Simulation summary

When rhombohedral PtNi3Mg3O8 (space group R-3m) is calculated with r2SCAN+U, the ratio of bulk to shear moduli (K/G) is 1.72, the longitudinal wave velocity is 6.72 km/s, the transverse speed of sound is 3.85 km/s, the Debye sound velocity vD is 4.28 km/s, the Debye temperature is 591 K and the κ_min is 1.7 W m⁻¹ K⁻¹.
We ran r2SCAN on rhombohedral CoMn3V2Si2 (space group R3m) and found that its ratio of bulk to shear moduli (K/G) is 1.65, its longitudinal wave velocity is 8.24 km/s, its transverse speed of sound is 4.77 km/s, its Debye sound velocity vD is 5.30 km/s, its Debye temperature is 710 K and its κ_min is 2.0 W m⁻¹ K⁻¹.
When monoclinic OsNd2LiO6 (space group P21/c) is calculated with r2SCAN, the ratio of bulk to shear moduli (K/G) is 2.04, the longitudinal wave velocity is 5.06 km/s, the transverse speed of sound is 2.75 km/s, the Debye sound velocity vD is 3.07 km/s, the Debye temperature is 398 K and the κ_min is 1.1 W m⁻¹ K⁻¹.
When tetragonal CuCa2O2Br2 (space group I4/mmm) is calculated with r2SCAN+rVV10, the ratio of bulk to shear moduli (K/G) is 1.42, the longitudinal wave velocity is 4.48 km/s, the transverse speed of sound is 2.70 km/s, the Debye sound velocity vD is 2.98 km/s, the Debye temperature is 338 K and the κ_min is 0.80 W m⁻¹ K⁻¹.
When tetragonal Cu4Y3P4O2 (space group I4/mmm) is calculated with r2SCAN (remark: metallic, and in good metals electrons carry most of the heat), the ratio of bulk to shear moduli (K/G) is 2.15, the longitudinal wave velocity is 5.50 km/s, the transverse speed of sound is 2.95 km/s, the Debye sound velocity vD is 3.29 km/s, the Debye temperature is 395 K and the κ_min is 1.0 W m⁻¹ K⁻¹.
When orthorhombic Zn2TaTi3 (space group Pmmm) is calculated with r2SCAN (remark: metallic, and in good metals electrons carry most of the heat), the ratio of bulk to shear moduli (K/G) is 2.35, the longitudinal wave velocity is 5.00 km/s, the transverse speed of sound is 2.60 km/s, the Debye sound velocity vD is 2.91 km/s, the Debye temperature is 343 K and the κ_min is 0.89 W m⁻¹ K⁻¹.
We ran r2SCAN+rVV10 on monoclinic C14H11NO3 (space group P21) and found that its ratio of bulk to shear moduli (K/G) is 2.15, its longitudinal wave velocity is 3.27 km/s, its transverse speed of sound is 1.75 km/s, its Debye sound velocity vD is 1.96 km/s, its Debye temperature is 271 K and its κ_min is 0.82 W m⁻¹ K⁻¹.
When C8H10N2O3 (space group Cc) is calculated with r2SCAN+rVV10, the ratio of bulk to shear moduli (K/G) is 2.47, the longitudinal wave velocity is 3.58 km/s, the transverse speed of sound is 1.84 km/s, the Debye sound velocity vD is 2.06 km/s, the Debye temperature is 293 K and the κ_min is 0.93 W m⁻¹ K⁻¹.
When orthorhombic RuV12Si3 (space group Pmmm) is calculated with r2SCAN (remark: metallic, and in good metals electrons carry most of the heat), the ratio of bulk to shear moduli (K/G) is 2.18, the longitudinal wave velocity is 7.35 km/s, the transverse speed of sound is 3.92 km/s, the Debye sound velocity vD is 4.38 km/s, the Debye temperature is 556 K and the κ_min is 1.5 W m⁻¹ K⁻¹.
We ran r2SCAN on hexagonal Ga3MgSc5 (space group P63/mcm) (remark: metallic, and in good metals electrons carry most of the heat) and found that its ratio of bulk to shear moduli (K/G) is 1.45, its longitudinal wave velocity is 5.84 km/s, its transverse speed of sound is 3.50 km/s, its Debye sound velocity vD is 3.87 km/s, its Debye temperature is 425 K and its κ_min is 0.97 W m⁻¹ K⁻¹.
When orthorhombic Cu2Y2O5 (space group Pna21) is calculated with r2SCAN, the ratio of bulk to shear moduli (K/G) is 2.45, the longitudinal wave velocity is 6.09 km/s, the transverse speed of sound is 3.13 km/s, the Debye sound velocity vD is 3.51 km/s, the Debye temperature is 443 K and the κ_min is 1.2 W m⁻¹ K⁻¹.
We ran r2SCAN on Cu2V2O7 (space group P-1) and found that its ratio of bulk to shear moduli (K/G) is 1.99, its longitudinal wave velocity is 5.53 km/s, its transverse speed of sound is 3.03 km/s, its Debye sound velocity vD is 3.38 km/s, its Debye temperature is 438 K and its κ_min is 1.2 W m⁻¹ K⁻¹.